Simulation summary

We ran r2SCAN+D3(BJ) on a tellurium atom occupying an arsenic lattice site (Te_As) (3-fold site) in As4Se3 (tetraarsenic triselenide) (space group R-3m) (1/16 substitution) and found that its computed energy of the lowest unoccupied state relative to the highest occupied state is 0.000 eV.
When a neutral native nitrogen interstitial (N_i) in In6NP5 (space group Pmm2) (24 atoms per supercell) is calculated with SCAN+rVV10 (remark: doubtful: the moment doesn't fit the electron count, so bands are partly filled on this k-mesh), the computed energy of the lowest unoccupied state relative to the highest occupied state is 0.000 eV.
When an indium atom occupying a germanium lattice site (In_Ge) (next to 1 Al and 3 Ge) in AlGeP (space group P3m1) (1/8 substitution) is calculated with MS2, the computed energy of the lowest unoccupied state relative to the highest occupied state is 0.000 eV.
We ran revPBE0 on a bismuth atom occupying a tellurium lattice site (Bi_Te) (next to 4 Hg) in ordered Hg0.75Zn0.25Se0.25Te0.75 (space group R3m) (1/12 substitution) and found that its computed energy of the lowest unoccupied state relative to the highest occupied state is 0.000 eV.
We ran DFT (PBEsol) on a selenium atom occupying a nitrogen lattice site (Se_N) (site 3 of 3) in Y2C3N6 (space group C2/m) (1/18 substitution) and found that its computed energy of the lowest unoccupied state relative to the highest occupied state is 0.546 eV.
We ran DFT (LDA) on a neutral Sn-on-S antisite (site 1 of 3) in Sn3GeS3Se5 (space group P3m1) (48-atom cell) and found that its computed energy of the lowest unoccupied state relative to the highest occupied state is 0.000 eV.
We ran DFT (PBEsol) on neutral aluminum on the indium site (Al_In) (next to 4 P) in ordered In0.75Al0.25P0.75Sb0.25 (space group Pm) (32 atoms per supercell) and found that its computed energy of the lowest unoccupied state relative to the highest occupied state is 0.000 eV.
When Al substituting for Ga (site 1 of 3) in InGa3As4 (space group Pm) (1 in 12) is calculated with PBEsol+D3(BJ), the computed energy of the lowest unoccupied state relative to the highest occupied state is 0.142 eV.
When a gold atom occupying a magnesium lattice site (Au_Mg) in Sr-åkermanite (distrontium magnesium disilicate) (1/4 substitution) is calculated with evGW@r2SCAN, the computed energy of the lowest unoccupied state relative to the highest occupied state is 3.697 eV.
We ran DSH on a neutral Ca vacancy in Ca2HgI4 (space group R-3m) (28-atom cell) and found that its computed energy of the lowest unoccupied state relative to the highest occupied state is 2.569 eV.
We ran DFT (r2SCAN) on Sn2GeSi9 (space group Pmm2) and found that its computed energy of the lowest unoccupied state relative to the highest occupied state is 0.147 eV.
We ran hybrid DFT (HSE06) on VWMoMn (space group F-43m) and found that its computed energy of the lowest unoccupied state relative to the highest occupied state is 0.045 eV.
We ran DFT (LDA) on Hg7Se2Te5 (space group Cm) and found that its computed energy of the lowest unoccupied state relative to the highest occupied state is 0.000 eV.
When a lead atom occupying an indium lattice site (Pb_In) in tetragonal Rb2KInF6 (1/4 substitution) is calculated with evGW0@r2SCAN, the computed energy of the lowest unoccupied state relative to the highest occupied state is 3.902 eV.
We ran DFT (r2SCAN) on neutral arsenic on the aluminum site (As_Al) in Ga6AlBAs8 (space group Pm) (64 atoms per supercell) and found that its computed energy of the lowest unoccupied state relative to the highest occupied state is 0.000 eV.
When neutral sulfur on the antimony site (S_Sb) (next to 3 S and 3 Te) in ordered GeSb2S1.5Te2.5 (space group Cm) (42 atoms per supercell) is calculated with hybrid DFT (HSE06), the computed energy of the lowest unoccupied state relative to the highest occupied state is 0.000 eV.
When InGa2As3 (space group P31m) is calculated with PBEsol+D3, the computed energy of the lowest unoccupied state relative to the highest occupied state is 0.000 eV.
We ran DFT (r2SCAN) on a molybdenum atom occupying a copper lattice site (Mo_Cu) in CuBC4N4 (copper(I) tetracyanoborate) (space group P-43m) (1/4 substitution) (remark: doubtful: the cell's symmetry or starting geometry may have kept it from a lower structure) and found that its computed energy of the lowest unoccupied state relative to the highest occupied state is 0.000 eV.
When a neutral Rb vacancy in CsRbK2OI2 (space group I4mm) (35-atom cell) is calculated with DD-PBE0, the computed energy of the lowest unoccupied state relative to the highest occupied state is 2.648 eV, the net spin magnetisation per cell is 1 Bohr magnetons and the maximum spin magnetic moment on a single atom is 0.742 Bohr magnetons.
We ran TM on Al substituting for Hg (site 1 of 2) in CdHgSe2 (space group P1) (1 in 8) and found that its computed energy of the lowest unoccupied state relative to the highest occupied state is 0.000 eV.
We ran r2SCAN+D3(BJ) on Cl substituting for Se (site 1 of 2) in Cd2HgSeTe2 (space group P3m1) (1 in 6) and found that its computed energy of the lowest unoccupied state relative to the highest occupied state is 0.000 eV.
When an aluminum atom occupying a germanium lattice site (Al_Ge) (site 1 of 2) in CuGe2As3 (space group Cc) (1/12 substitution) is calculated with hybrid DFT (HSE06), the computed energy of the lowest unoccupied state relative to the highest occupied state is 0.000 eV.
We ran optB88-vdW on a neutral tellurium vacancy defect (v_Te) (site 2 of 3) in WMo2Te6 (space group P-6m2) (36 atoms per supercell) and found that its computed energy of the lowest unoccupied state relative to the highest occupied state is 0.121 eV.
We ran DFT (r2SCAN) on a selenium atom occupying an arsenic lattice site (Se_As) (site 1 of 3) in ordered Ga0.375Al0.625As0.375Sb0.625 (space group Cm) (1/9 substitution) and found that its computed energy of the lowest unoccupied state relative to the highest occupied state is 0.000 eV.